First-principles data

According to r2SCAN+rVV10, orthorhombic Cs2HgSe8Sn3 [P2_12_12_1, No. 19] has an electrons per atom (filled shells, Sn 5p) of 2.1, an electrons per atom (filled shells, Se 4p) of 4.6 and a band centre from the valence band top (filled shells, Se 4p) of -1.78 eV.
At the r²SCAN level, Cs4PtTe [P4/mmm] shows an electrons per atom (filled shells, Te 5p) of 5.4 and a band centre from the valence band top (filled shells, Te 5p) of -0.72 eV.
At the r²SCAN level, orthorhombic Ga8Rh3Tm3 [Immm, No. 71] shows an electrons per atom (filled shells, Tm 5d) of 2.0, a band centre from the Fermi level (filled shells, Tm 5d) of -2.76 eV, an electrons per atom (filled shells, Rh 4d) of 8.4, a band centre from the Fermi level (filled shells, Rh 4d) of -2.68 eV, an electrons per atom (filled shells, Ga 4s) of 1.0 and a band centre from the Fermi level (filled shells, Ga 4s) of -7.04 eV.
According to r²SCAN, monoclinic Ba3In2Rh [C2/c, No. 15] has an electrons per atom (filled shells, Ba 5p) of 6.0, a band centre from the Fermi level (filled shells, Ba 5p) of -14.28 eV, an electrons per atom (filled shells, Rh 4d) of 8.8, a band centre from the Fermi level (filled shells, Rh 4d) of -2.08 eV, an electrons per atom (filled shells, In 5s) of 1.4 and a band centre from the Fermi level (filled shells, In 5s) of -5.52 eV.